Computed values

K4Na3LiS2Se2 in #42; vdW-DF-cx; harmonic mean of the directional hole effective masses 1.403 m0; enthalpy of mixing ΔH_mix from the P4mm end members K2Li2SSe and K2Na2SSe 11.61 meV atom⁻¹